Computed values

Q: What does ωB97M-V//r2SCAN+rVV10 give for the etch step (*O)SiF3 + HF(g) + HF(g) → *OH + HF(g) + SiF4(g) (HF breaking the last Si-O back bond, with a second HF as the proton's relay; once the site has reacted with 2 HF) on amorphous SiO2 with 4.1 OH per nm² (at a site where one Si atom starts bonded to F at 1.56, F at 1.57, F at 1.57, O at 1.60 Å, 1.45 nm² cell) (remark: not checked against measurements; one patch of a glass that a learned potential made; one site of one small amorphous model; the surface is metastable, as it has a lower form)?
A: The coadsorption energy of the two molecules before reaction (negative = bound) is -0.93 eV, the overall reaction energy, separated reactants to separated products is 0.02 eV, the best-site net reaction energy including product desorption, relative to the separated reactants is -0.16 eV and the reaction energy from the separated reactants to the adsorbed products, before desorption is -0.75 eV.

Task: estimate the rev-vdW-DF2//r2SCAN+rVV10 result for the etch step *Hf + *OH + HF(g) + H2O(g) → *Hf-F + H2O(g) + H2O(g) (HF turning OH into H2O, with H2O as the proton's relay) on amorphous HfO₂ with a surface OH concentration of 6.7 × 10¹⁴ cm⁻² (periodic surface cell, 1.19 nm² in area) (remark: not checked against measurements; one patch of a glass that a learned potential made).
Answer: coadsorption energy of the two molecules before reaction (negative = bound) -1.54 eV, overall reaction energy, separated reactants to separated products -0.54 eV, best-site net reaction energy including product desorption, relative to the separated reactants -0.72 eV and reaction energy from the separated reactants to the adsorbed products, before desorption -1.56 eV

Task: estimate the HSE06-D3(BJ)//r2SCAN+rVV10 result for the etch step (*N)2(*NH)SiF + HF(g) + NH3(g) → (*N)2SiF2···*NH2 + NH3(g) (HF adding across the Si-N back bond (to *NH), with NH3 as the proton's relay) on β-Si3N4(0001) with 6.0 F and 6.0 NH per nm² (1.50 nm² cell) (remark: not checked against measurements).
Answer: coadsorption energy E_coads of both reactant molecules (negative = bound) -1.14 eV, overall reaction energy (isolated reactants to isolated products) 0.32 eV, reaction energy from separated reactants to adsorbed products -0.16 eV and E_des of the gaseous product 0.48 eV

Q: What does r2SCAN+rVV10 give for the etch step (*Ge)(*GeH)(*Si)Si(OH) + H2O(g) + H2O(g) → (*Ge)(*GeH)Si(OH)2 + *SiH + H2O(g) (H2O breaking the Si-Si back bond, with a second H2O as the proton's relay) on dimerized Si₀.₅Ge₀.₅(100)-(2×1) with all dimer atoms singly capped by hydrogen (central Si, starting bonds to O/Si/Ge/Ge = 1.66/2.36/2.41/2.47 Å, dissociation of the 2.36 Å bond, 1.22 nm² per cell) (remark: not checked against measurements; one random arrangement of the alloy)?
A: The coadsorption energy E_coads of both reactant molecules (negative = bound) is -1.00 eV, the overall reaction energy (isolated reactants to isolated products) is -0.52 eV, the E(separated products) − E(separated reactants) at the best site found is -0.58 eV, the reaction energy from separated reactants to adsorbed products is -0.95 eV and the E_des of the gaseous product is 0.42 eV.

Task: estimate the HSE06-D3(BJ)//r2SCAN+rVV10 with a ωB97M-V cluster correction result for the etch step (*Si)3Si(CH3) + H2O(g) + H2O(g) → (*Si)3Si(OH) + CH4(g) + H2O(g) (H2O replacing CH3, with a second H2O as the proton's relay) on CH₃-Si(111) (every atop Si site bearing one CH₃) (simulation box with 1.15 nm² in-plane area) (remark: not checked against measurements).
Answer: coadsorption energy E_coads of both reactant molecules (negative = bound) -0.42 eV, overall reaction energy (isolated reactants to isolated products) -0.88 eV, reaction energy from separated reactants to adsorbed products -1.24 eV and ΔE_des for removal of both gas-phase products 0.37 eV

Task: estimate the RPBE//r2SCAN+rVV10 result for the etch step (*Ge)3GeH + HF(g) + NH3(g) → (*Ge)3GeF + H2(g) + NH3(g) (HF replacing H, with NH3 as the proton's relay) on Ge(111), with one H on each top Ge atom (1.25 nm² cell) (remark: not checked against measurements).
Answer: coadsorption energy E_coads of both reactant molecules (negative = bound) -0.32 eV, overall reaction energy (isolated reactants to isolated products) -0.32 eV, reaction energy from separated reactants to adsorbed products -0.34 eV and ΔE_des for removal of both gas-phase products 0.02 eV

Q: What does rev-vdW-DF2//r2SCAN+rVV10 give for the etch step *AlF3 + *O + HF(g) + H2O(g) → *AlF3-F + *O-H + H2O(g) (HF splitting its H-F bond over AlF3 and O, with H2O as the proton's relay) on fluorinated α-Al2O3(0001), with 15.3 bridging F per nm² (simulation box with 1.37 nm² in-plane area) (remark: not checked against measurements)?
A: The coadsorption energy E_coads of both reactant molecules (negative = bound) is -0.65 eV.

Q: What does r2SCAN+rVV10 give for the etch step (*NH)2(*O)SiF + HF(g) + NH3(g) → (*NH)(*O)SiF2 + *NH2 + NH3(g) (HF breaking the Si-N back bond, with NH3 as the proton's relay) on amorphous Si₂N₂O with 1.7 × 10¹⁴ NH₂/cm², 3.4 × 10¹⁴ OH/cm² and 3.4 × 10¹⁴ NH/cm² (on the Si atom starting with Si–F (1.59 Å), Si–O (1.64 Å) and Si–N (1.69, 1.71 Å) bonds, rupture of the 1.71 Å bond, 1.18 nm² per cell) (remark: not checked against measurements; one patch of a glass that a learned potential made; one site of one small amorphous model; the surface is metastable, as it has a lower form)?
A: The coadsorption energy E_coads of both reactant molecules (negative = bound) is -1.31 eV.

Q: What does HSE06-D3(BJ)//r2SCAN+rVV10 with a CCSD(T) cluster correction give for the etch step (*C)3SiH + H2O(g) + H2O(g) → (*C)3Si(OH) + H2(g) + H2O(g) (H2O replacing H, with a second H2O as the proton's relay) on SiC (4H polytype, (0001) surface, each top Si singly H-terminated) (simulation box with 0.98 nm² in-plane area) (remark: not checked against measurements; on the hexagonally stacked one of this polytype's two terraces)?
A: The coadsorption energy E_coads of both reactant molecules (negative = bound) is -0.43 eV, the overall reaction energy (isolated reactants to isolated products) is -0.90 eV, the reaction energy from separated reactants to adsorbed products is -1.20 eV and the ΔE_des for removal of both gas-phase products is 0.30 eV.